Crystal; Symmetry; Case; Theory; Remark; Result; measured
Rb2TaNbO6; Pmm2; -; DFT (PBE); -; computed minimum direct energy gap 2.458 eV; -
willemite-II Si3N4; -; -; PBE0@PBE; -; computed band-gap energy 6.20 eV; Si3N4 (amorphous): band gap = 5.0 eV (298 K)
InGaPAs; R3m; ε_[0001] = +1.5%, uniaxial; GFN1-xTB (tight binding); -; volume 24.6 Å³/atom; -
WMoTe4; P-6m2; -; r²SCAN+rVV10; without LO-TO splitting; top zone-centre optical mode 292 1/cm; -